DFT results

Compound	Symmetry	Case	Method	Remark	²⁷Al C<sub>Q</sub> [MHz]	net unpaired spin inside the atomic Voronoi polyhedron [electrons]
theta-alumina	-	hydrogen interstitial adjacent to a fluorine-on-oxygen substitution (H<sub>i</sub>–F<sub>O</sub>), charge -1, spin 1/2, on the O site with 3 Al at a mean 1.83 Å, about C1 symmetry, nucleus: Al with 3 O at 1.76 to 1.80 Å and 1 F at 1.93 Å, with the most spin	DD-PBE0 on HSE06 geometries	this charge is never the stable one	12.1	0.339
wurtzite AlN	P63mc	S on N's site, charge 0, spin 1/2, about Cs symmetry, nucleus: Al with 4 N at 1.90 to 1.93 Å, 2.66 Å from the atom with the most spin, mean of 2 alike	r2SCAN on HSE06 geometries	-	2.05	0.112